Calculated properties

r2SCAN gives a neutral vacancy on the Pd sublattice in ScPdGa (space group #187) (cell size N_atoms = 36) an electronic density of states near the Fermi level (within about 0.4 eV) of 0.561 states/eV per atom. PBEsol predicts that a neutral vacancy on the Pd sublattice in ScPdGa4 (space group #11) (cell size N_atoms = 24) has an electronic density of states near the Fermi level (within about 0.4 eV) of 0.348 states/eV per atom. PBEsol predicts that SrLaAg10 (space group #47) has an electronic density of states near the Fermi level (within about 0.4 eV) of 0.497 states/eV per atom. r2SCAN predicts that a neutral vacancy on the Fe sublattice in FeSb2O6 (space group #136) (cell size N_atoms = 36) has an electronic density of states near the Fermi level (within about 0.4 eV) of 0.119 states/eV per atom, a degree of spin polarisation around E_F of -96.47 %, a cell spin magnetic moment of 14.01 Bohr magnetons and a maximum atom-resolved spin moment of 3.979 Bohr magnetons. GFN1-xTB (tight binding) predicts that a neutral O interstitial in NbMoS2Se2 (space group Pmm2) (24-atom cell) has an electronic density of states near the Fermi level (within about 0.4 eV) of 0.744 states/eV per atom. LDA gives a neutral Y-on-Zn antisite in Y2AuZn (space group P4/mmm) (32-atom cell) an electronic density of states near the Fermi level (within about 0.4 eV) of 0.932 states/eV per atom. HSE06 gives Al at the Nb position in B1 NbC (1 of 27 replaced) an electronic density of states near the Fermi level (within about 0.4 eV) of 0.285 states/eV per atom. HSE12s predicts that a neutral vacancy on the N sublattice (site 1 of 7) in Zr4Mo4CN7 (space group #6) (cell size N_atoms = 32) has an electronic density of states near the Fermi level (within about 0.4 eV) of 0.303 states/eV per atom. r2SCAN-L predicts that Si at the Ge position in Sc3NiGa3Ge2 (space group #157) (1 of 6 replaced) has an electronic density of states near the Fermi level (within about 0.4 eV) of 0.482 states/eV per atom. SOGGA gives Lu at the Sc position (12-fold site) in Sc3Rh (space group #62) (1 of 24 replaced) an electronic density of states near the Fermi level (within about 0.4 eV) of 1.059 states/eV per atom. r2SCAN+D3(BJ)-ATM predicts that Cu3Sn (space group #139) has an electronic density of states near the Fermi level (within about 0.4 eV) of 0.269 states/eV per atom. rVV10 gives V4SeS7 (space group #156) an electronic density of states near the Fermi level (within about 0.4 eV) of 0.636 states/eV per atom, a degree of spin polarisation around E_F of 11.76 %, a maximum atom-resolved spin moment of 0.687 Bohr magnetons and a mixing enthalpy with respect to P-3m1 VSe2 and P-3m1 VS2 of -1.313 meV/atom. HSE06 predicts that AgCu2Al2In2 (space group #38) has an electronic density of states near the Fermi level (within about 0.4 eV) of 0.311 states/eV per atom. TM predicts that Ge2S2SeTe (space group #6) has an electronic density of states near the Fermi level (within about 0.4 eV) of 0.271 states/eV per atom. HSE12 predicts that Sn4Si2Ge5N (space group Amm2) (far pair) has an electronic density of states near the Fermi level (within about 0.4 eV) of 0.066 states/eV per atom. r2SCAN predicts that Pd substituting for Cu (site 4 of 6) in Cu15In4 (space group P4/mmm) (6.67% Pd) has an electronic density of states near the Fermi level (within about 0.4 eV) of 0.287 states/eV per atom.